Calculated properties

Mn23C6 (space group Fm-3m) was studied in DFT (r2SCAN), where its calculated band gap equals 0.0 eV.
Within DFT (r2SCAN), the (100) surface of Ta3Ge (space group I-4) is found to have an E_surf of 2.6 J/m2.
Within DFT (r2SCAN), Ga5Rh6 (space group I4/mmm) is found to have a compression modulus of 211 GPa.
ErCr4Al8 (space group I4/mmm) (along: 0 0 1) was studied in DFT (PBEsol), where its theoretical tensile strength equals 17.7 GPa and its critical strain at the ideal tensile strength equals 32 %.
Within DFT (r2SCAN), RuLa2N3 (space group Immm) is found to have a volume of 16 Å³/atom.
AgMg2AlSe4 (space group I-42m) was studied in r2SCAN+rVV10, where its net magnetization equals 0.0 μB/atom.
Within DFT (r2SCAN), U2N2S (space group P-3m1) is found to have a maximum on-site magnetic moment of 1.51 μ_B, a saturation magnetisation μ_0M_s of 0.00 T, an absolute value of the spin polarization at E_F of 0.00 % and a magnetic energy difference ΔE = E_other − E_FM (lowest-energy other order) of -10.2 meV per magnetic atom. In experiments on U2N2S (P-3m1), the ordered moment is 1.3 μB (for U, 4.2 K).
Within G0W0@r2SCAN, orthorhombic perovskite HfCdO3 is found to have a calculated difference between the direct and fundamental G0W0 band gaps without excitonic effects of 0.00 eV.